Simulation summary

HSE06-D3(BJ)//r²SCAN+rVV10 gives the reaction In* + 3 F* + 3 HCOOH(g) → In vacancy + In(HCOO)3(g) + 3 HF(g) at a top In atom (originally bonded to 3 O and 3 F) on fluorinated (111) surface of cubic bixbyite In2O3, 3.4 F atoms/nm² (1.78 nm^2 surface supercell) (remark: r2SCAN+rVV10 missed its lab check on which materials etch) an overall ΔE per removed atom of 4.79 eV. rev-vdW-DF2//r²SCAN+rVV10 gives the etch reaction LaF3(s) + Hdmae(g) → LaF2(dmae)(g) + HF(g) (dmae = 2-dimethylaminoethoxide) of LaF3 bulk [P-3c1] (remark: only r2SCAN+rVV10 has a lab check's verdict) an overall ΔE per removed atom of 3.96 eV. rev-vdW-DF2//r²SCAN+rVV10 gives the reaction Al* + 3 F* + 2 HI(g) → Al vacancy + AlFI2(g) + 2 HF(g) at a top Al atom (originally bonded to 2 O and 2 F) on amorphous Al2O3 with 7.2×10¹⁴ F atoms/cm² (1.11 nm^2 surface supercell) (remark: r2SCAN+rVV10 missed its lab check on which materials etch; one patch of a glass that a learned potential made; the surface is metastable, as it has a lower form) an overall ΔE per removed atom of 3.45 eV. ωB97M-V//r²SCAN+rVV10 gives the etch reaction ZrF4(s) + CH3CN(g) → ZrF4(CH3CN)(g) of ZrF4 bulk [C2/c] (remark: only r2SCAN+rVV10 has a lab check's verdict) an overall ΔE per removed atom of 1.83 eV. HSE06-D3(BJ)//r²SCAN+rVV10 gives the reaction Ga* + 3 F* + HNMe2(g) → Ga vacancy + GaF2(NMe2)(g) + HF(g) at a top Ga atom (originally bonded to 3 F and 2 O) on fluorinated β-phase Ga2O3(010) with 11.6 F per square nanometre (1.37 nm^2 surface supercell) (remark: r2SCAN+rVV10 missed its lab check on which materials etch; the surface is metastable, as it has a lower form) an overall ΔE per removed atom of 4.54 eV. ωB97M-V//r²SCAN+rVV10 predicts that the reaction Sc* + 3 F* + 3 CH4(g) → Sc vacancy + Sc(CH3)3(g) + 3 HF(g) at a top Sc atom (originally bonded to 5 F) on ScF3(100), fivefold site (1.62 nm^2 surface supercell) (remark: r2SCAN+rVV10 missed its lab check on which materials etch; the vacancy's form may be peculiar to r2SCAN+rVV10) has an overall ΔE per removed atom of 13.38 eV. ωB97M-V//r²SCAN+rVV10 predicts that the reaction Zn* + 2 F* + 2 CF3COOH(g) → Zn vacancy + Zn(CF3COO)2(g) + 2 HF(g) at a top Zn atom (originally bonded to 4 F and 1 O) on fluorinated wurtzite ZnO(10-10), with 11.9 F per nm² (1.34 nm² cell) (remark: r2SCAN+rVV10 missed its lab check on which materials etch; the surface is metastable, as it has a lower form) has an overall ΔE per removed atom of 2.20 eV. rev-vdW-DF2//r²SCAN+rVV10 gives the reaction Zr* + 4 F* + 4 SiCl4(g) → ZrCl4(g) + 4 SiFCl3(g) at the added Zr atom (originally bonded to 6 F) on β-phase ZrF4(100) with a single added ZrF4 unit (1.54 nm^2 surface supercell) (remark: r2SCAN+rVV10 missed its lab check on which materials etch) an overall ΔE per removed atom of 0.31 eV. ωB97M-V//r²SCAN+rVV10 predicts that the reaction Ni* + 2 Cl* + 2 PF3(g) → Ni vacancy + NiCl2(PF3)2(g) at a top Ni atom (originally bonded to 5 Cl) on NiCl2 (10-14) (1.44 nm^2 surface supercell) (remark: not checked against measurements) has an overall ΔE per removed atom of 2.25 eV. rev-vdW-DF2//r²SCAN+rVV10 predicts that the reaction La* + 3 Cl* + 3 H2(g) → La vacancy + LaH3(g) + 3 HCl(g) at a top La atom (originally bonded to 8 Cl) on LaCl3 (10-10) (1.96 nm^2 surface supercell) (remark: r2SCAN+rVV10 missed its lab check on which materials etch) has an overall ΔE per removed atom of 11.83 eV. HSE06-D3(BJ)//r²SCAN+rVV10 gives the reaction Hf* + 4 F* + 2 H(Me2amd)(g) → Hf vacancy + HfF2(Me2amd)2(g) + 2 HF(g) (Me2amd = N,N'-dimethylacetamidinate) at a top Hf atom (originally bonded to 5 F and 1 O) on amorphous HfO2 with 6.7×10¹⁴ F atoms/cm² (1.19 nm^2 surface supercell) (remark: r2SCAN+rVV10 missed its lab check on which materials etch; one patch of a glass that a learned potential made; the surface is metastable, as it has a lower form) an overall ΔE per removed atom of 4.51 eV. ωB97M-V//r²SCAN+rVV10 predicts that the etch reaction HfF4(s) + CH3OH(g) → HfF3(OCH3)(g) + HF(g) of HfF4 bulk [C2/c] (remark: only r2SCAN+rVV10 has a lab check's verdict) has an overall ΔE per removed atom of 3.10 eV.